We ran HSE06 on r2SCAN geometries on an O atom (bonded to 1 Ga and 2 Zn; to 1 Ga and 3 Zn without the defect; 2.88 Å from the defect) at an O vacancy (charge +2; the missing O was bonded to 1 Ga and 3 Zn; nearest metals Ga at 2.3 Å, Zn at 2.6 Å, Zn at 3.1 Å, Zn at 3.5 Å and Ga at 3.6 Å) in InGaZnO₄ (amorphous, low density, 5.53 g/cm³) (remark: such values missed their lab check; a learned potential made the glass) and found that its quadrupole coupling C_Q of ¹⁷O is 4.04 MHz.